Mg1 Pb1 Se2 Te2 Zn2 (Cm) by DFT-PBEsol → ⟨d⟩ from the Mg site to its 3 NNs 2.618 Å